Calculated properties

[PBEsol ΔSCF on HSE06 geometries] SiO2/Si(001) stack (structure 2), Si atom (bonded to 1 O at 1.65 Å and 3 Si at 2.31 to 2.38 Å; 1.7 Å from the defect's centre; 1.2 Å into the Si from the interface) at an O vacancy with added H (charge -1; 1.1 Å into the Si from the interface) in a stack (remark: atoms' shifts narrowly missed their lab check; one small model of the interface; the passivant doesn't stay bonded at the defect; the frozen core made Si's shifts 12% too large in test molecules): Si 2p CLS vs. the same atom with the defect absent = -1.11 eV, initial-state component of the Si 2p CLS vs. the same atom in the defect-free cell = -0.82 eV, ΔEB^final(Si 2p), screening term only, vs. the same atom without the defect = -0.29 eV
[PBEsol ΔSCF on HSE06 geometries] nitrided SiO2/4H-SiC (polar faces), Si atom (bonded to 4 O at 1.58 to 1.80 Å; 3.0 Å from the defect's centre; 3.8 Å into the amorphous SiO2 from the interface at the Si face (0001) of 4H-SiC) at an O vacancy (charge +2; 5.4 Å into the amorphous SiO2 from the interface at the Si face (0001) of 4H-SiC) in a stack (remark: atoms' shifts narrowly missed their lab check; one small model of the interface; atoms move off their sites; a final state kept from drawing electrons into an empty level; the frozen core made Si's shifts 12% too large in test molecules; includes this model's interface dipole): Si 2p core-level shift (CLS) referenced to the average binding energy inside the 4H-SiC with the defect absent = 4.34 eV, initial-state component of the Si 2p binding-energy shift, referenced to the average peak position inside pristine 4H-SiC = 3.03 eV, final-state contribution to the Si 2p core-level shift relative to the mean line inside defect-free 4H-SiC = 1.31 eV
[PBEsol ΔSCF on r2SCAN geometries] silicon, Na interstitial, charge +1, atom: Si with 4 Si at 2.32 to 2.44 Å and 1 Na at 2.50 Å, 2.5 Å from the defect (remark: such values missed their lab check; one k-point can split like atoms by about 0.3 eV; the frozen core may make Si's shifts 10 to 20% too large): ΔBE(Si 2p) vs. defect-free bulk = 0.48 eV
[PBEsol ΔSCF on r2SCAN geometries] beta-silicon nitride (P6_3/m, hexagonal), complex of P on the Si site and a N vacancy, charge 0, on the N site with 3 Si at 1.73 to 1.74 Å, atom: Si with 3 N at 1.75 to 1.80 Å, 1.6 Å from the defect (remark: such values missed their lab check; the frozen core may make Si's shifts 10 to 20% too large): ΔBE(Si 2p) vs. defect-free bulk = -0.59 eV